- gaseous RuO(OH)2, name: dihydroxooxoruthenium: PBE0-D3(BJ)//ωB97X-D3(BJ) (remark: not checked against measurements; a ground state's spin is unsure) vertical IP 9.61 eV, first adiabatic ionization energy 9.24 eV, EA_vert 1.78 eV, AEA 1.96 eV
- gaseous AlOI, name: iodooxoaluminium: B2GP-PLYP-D3(BJ)//ωB97X-D3(BJ) (remark: not checked against measurements) vertical IP 9.86 eV, first adiabatic ionization energy 9.62 eV, EA_vert 0.90 eV, AEA 1.75 eV, vertical electron detachment energy of the anion 2.49 eV
- gaseous BF(NH2), name: amidofluoroboron: r2SCAN-D4//ωB97X-D3(BJ) (remark: not checked against measurements) vertical IP 8.96 eV, first adiabatic ionization energy 7.34 eV, EA_vert -0.01 eV, AEA 0.21 eV, vertical electron detachment energy of the anion 0.49 eV
- gaseous Ge(OEt)4, name: tetraethoxygermane: B2GP-PLYP-D3(BJ)//ωB97X-D3(BJ) (remark: not checked against measurements) vertical IP 9.88 eV, first adiabatic ionization energy 9.22 eV
- gaseous BHMe2, name: dimethylborane: B2GP-PLYP-D3(BJ)//ωB97X-D3(BJ) vertical IP 11.30 eV, first adiabatic ionization energy 10.21 eV
- gaseous c-C4H3F5, name: 1,1,2,2,3-pentafluorocyclobutane: B2GP-PLYP-D3(BJ)//ωB97X-D3(BJ) vertical IP 11.86 eV, first adiabatic ionization energy 10.49 eV
- gaseous Ca(allyl)2, name: bis(allyl)calcium: r2SCAN-D4//ωB97X-D3(BJ) (remark: not checked against measurements) vertical IP 6.83 eV, first adiabatic ionization energy 6.63 eV, AEA 0.36 eV, vertical electron detachment energy of the anion 0.63 eV
- gaseous SiMe2F, name: fluorodimethylsilicon: r2SCAN-D4//ωB97X-D3(BJ) (remark: not checked against measurements) vertical IP 8.01 eV, first adiabatic ionization energy 6.84 eV, EA_vert 0.36 eV, vertical electron detachment energy of the anion 1.51 eV
- gaseous Rh(thd)(CO)2, name: dicarbonyl(2,2,6,6-tetramethyl-3,5-heptanedionato)rhodium: B2GP-PLYP-D3(BJ)//ωB97X-D3(BJ) (remark: not checked against measurements) vertical IP 8.43 eV, first adiabatic ionization energy 8.25 eV, AEA 0.83 eV, vertical electron detachment energy of the anion 2.05 eV
- gaseous Si(vinyl)Cl, name: chloro(vinyl)silicon: PBE0-D3(BJ)//ωB97X-D3(BJ) (remark: not checked against measurements) vertical IP 8.80 eV, first adiabatic ionization energy 8.35 eV, EA_vert 0.97 eV, AEA 1.25 eV, vertical electron detachment energy of the anion 1.41 eV
- gaseous HfF3(NH3), name: amminetrifluorohafnium: B2GP-PLYP-D3(BJ)//ωB97X-D3(BJ) (remark: not checked against measurements) vertical IP 6.96 eV, first adiabatic ionization energy 5.82 eV, EA_vert 0.59 eV, AEA 0.73 eV, vertical electron detachment energy of the anion 0.91 eV
- gaseous B(CF3), name: (trifluoromethyl)boron: CCSD(T)//ωB97X-D3(BJ) vertical IP 10.54 eV, first adiabatic ionization energy 10.29 eV
- gaseous TeH(SiH3), name: hydrido(silyl)tellurium: CCSD(T)//ωB97X-D3(BJ) (remark: not checked against measurements) vertical IP 8.73 eV, first adiabatic ionization energy 8.53 eV, AEA 0.06 eV, vertical electron detachment energy of the anion 1.27 eV
- gaseous SeCl, name: selenium monochloride: B2GP-PLYP-D3(BJ)//ωB97X-D3(BJ) (remark: not checked against measurements) vertical IP 9.34 eV, first adiabatic ionization energy 9.27 eV, EA_vert 2.23 eV, vertical electron detachment energy of the anion 2.46 eV
- gaseous HfCl2(OtBu), name: (tert-butoxo)dichlorohafnium: B2GP-PLYP-D3(BJ)//ωB97X-D3(BJ) (remark: not checked against measurements) vertical IP 7.16 eV, first adiabatic ionization energy 6.87 eV, EA_vert 0.90 eV, AEA 0.93 eV, vertical electron detachment energy of the anion 1.03 eV
- gaseous BMe2(OAc), name: (acetato)dimethylborane: PBE0-D3(BJ)//ωB97X-D3(BJ) (remark: not checked against measurements) vertical IP 10.43 eV, first adiabatic ionization energy 9.25 eV
- gaseous SiH3(iPr), name: isopropylsilane: CCSD(T)//ωB97X-D3(BJ) (remark: not checked against measurements) vertical IP 10.45 eV, first adiabatic ionization energy 9.40 eV
- gaseous GeMe(OH)3, name: trihydroxy(methyl)germane: ωB97M-V//ωB97X-D3(BJ) (remark: not checked against measurements) vertical IP 11.00 eV, first adiabatic ionization energy 10.18 eV
- gaseous MoCp(CO)2(NO), name: dicarbonyl(cyclopentadienyl)(nitrosyl)molybdenum: r2SCAN-D4//ωB97X-D3(BJ) (remark: not checked against measurements; the double hybrid and the other functionals disagree) vertical IP 7.85 eV, first adiabatic ionization energy 7.68 eV
- gaseous Zn(allyl)2, name: bis(allyl)zinc: B2GP-PLYP-D3(BJ)//ωB97X-D3(BJ) (remark: not checked against measurements) vertical IP 7.96 eV, first adiabatic ionization energy 7.54 eV, adiabatic electron affinity (AEA) for forming the rearranged anion 0.03 eV, anion VDE (rearranged anion structure) 0.73 eV
- gaseous MoCpH(CO)3, name: tricarbonyl(cyclopentadienyl)hydridomolybdenum: B2GP-PLYP-D3(BJ)//ωB97X-D3(BJ) (remark: not checked against measurements) vertical IP 8.09 eV, first adiabatic ionization energy 7.75 eV, adiabatic electron affinity (AEA) for forming the rearranged anion 0.48 eV, anion VDE (rearranged anion structure) 1.77 eV
- gaseous SiFI, name: fluoroiodosilylene: CCSD(T)//ωB97X-D3(BJ) vertical IP 9.62 eV, first adiabatic ionization energy 9.43 eV
- gaseous GaEtCl, name: chloro(ethyl)gallium: CCSD(T)//ωB97X-D3(BJ) (remark: not checked against measurements) vertical IP 7.85 eV, first adiabatic ionization energy 6.88 eV, EA_vert 1.42 eV, AEA 1.91 eV, vertical electron detachment energy of the anion 2.27 eV
- gaseous Se(NMe2)(OH), name: (dimethylamido)(hydroxo)selenium: r2SCAN-D4//ωB97X-D3(BJ) (remark: not checked against measurements) vertical IP 8.45 eV, first adiabatic ionization energy 7.52 eV, AEA 0.49 eV, vertical electron detachment energy of the anion 1.82 eV